{"formula": "bare Mo(110)", "case": "C atom (bonded to 2 H, C and Al, and to Mo of the surface; one of 3 alike) of intact adsorbed AlEt3, coverage 0.89 per nm²", "xc": "PBEsol ΔSCF on r2SCAN+rVV10 geometries", "remark": "its lab check passed, but had no case like this; at best metastable, as a reacted form is lower", "C 1s binding energy (referenced to the Fermi level, calibrated to one measured line) [eV]": 283.68}
{"formula": "bare Si(100), with buckled dimers (p(2×2))", "case": "C atom (bonded to 3 H and C) of intact adsorbed Pt(MeCp)Me3, coverage 0.85 per nm²", "xc": "r2SCAN ΔSCF on r2SCAN+rVV10 geometries", "remark": "its lab check passed, but had no case like this; partly dissociated, with a bond stretched by over 18%; at best metastable, as a reacted form is lower", "C 1s binding energy (referenced to the vacuum level of the adsorbate-free surface, calibrated to one measured line) [eV]": 290.16}
{"formula": "clean NiSi(010) surface (indexed in Pnma with b as the shortest axis)", "case": "C atom (in C5H5; bonded to H and 2 C, and to Ni of the surface; one of 4 alike) of reacted MgCp2 (split into C5H5Mg (on Ni) and C5H5 (on Ni and Si)), adsorbed at an areal density of 0.89/nm²", "xc": "r2SCAN ΔSCF on r2SCAN+rVV10 geometries", "remark": "its lab check passed, but had no case like this; the thin slab distorts; the surface is metastable, as it has a lower form; other products may be lower", "C 1s binding energy (referenced to the Fermi level, calibrated to one measured line) [eV]": 284.40}
{"formula": "gaseous tris(acetylacetonato)iridium (Ir(acac)3)", "case": "C atom (bonded to O and 2 C; one of 6 alike), isolated molecule", "xc": "r2SCAN ΔSCF on r2SCAN+rVV10 geometries", "remark": "its lab check passed, but lacked some of these elements", "C 1s binding energy (referenced to the vacuum level, calibrated to one measured line) [eV]": 291.52, "C 1s binding energy shift relative to C bonded to 4 H in gas-phase CH4 [eV]": 0.68, "initial-state contribution to the C 1s core-level shift relative to C bonded to 4 H in gas-phase CH4 [eV]": 2.65, "C 1s core-level shift minus its initial-state part, relative to C bonded to 4 H in gas-phase CH4 [eV]": -1.97}
{"formula": "adsorbate-free Ir (111) facet", "case": "C atom (in CH3; bonded to 3 H, and to Ir of the surface) of the adsorbed product of the step NMe2* → NMe* + CH3* (earlier: NMe2 is adsorbed alone), adsorbed at an areal density of 0.98/nm²", "xc": "PBEsol ΔSCF on r2SCAN+rVV10 geometries", "remark": "its lab check passed, but had no case like this; the product may have lower forms", "C 1s binding energy (referenced to the Fermi level, calibrated to one measured line) [eV]": 282.84}
{"formula": "Ru(0001), with a quarter layer of O in hcp hollows (2×2)", "case": "C atom (bonded to H and 2 C; one of 5 alike) of intact adsorbed PhSH, coverage 0.99 per nm²", "xc": "r2SCAN ΔSCF on r2SCAN+rVV10 geometries", "remark": "its lab check passed, but had no case like this; at best metastable, as a reacted form is lower", "C 1s binding energy (referenced to the Fermi level, calibrated to one measured line) [eV]": 284.38}
{"formula": "α-cristobalite SiO2(101) with 4.9 single silanols per nm²", "case": "C atom (in a molecule with no bond to the surface; bonded to 2 C and S) of intact adsorbed PhSH, coverage 0.61 per nm²", "xc": "HSE06 ΔSCF on r2SCAN+rVV10 geometries", "remark": "its lab check passed, but had no case like this", "C 1s binding energy (referenced to the vacuum level of the adsorbate-free surface, calibrated to one measured line) [eV]": 291.21}
{"formula": "hydroxylated m-HfO2(-111) with terminal and bridging OH coverages of 2.3 and 2.3 nm⁻²", "case": "C atom (bonded to 3 H and N; one of 4 alike) of intact adsorbed SiMe2(NMe2)2, adsorbed at an areal density of 0.76/nm²", "xc": "PBEsol ΔSCF on r2SCAN+rVV10 geometries", "remark": "its lab check passed, but had no case like this", "C 1s binding energy (referenced to the vacuum level of the adsorbate-free surface, calibrated to one measured line) [eV]": 290.48}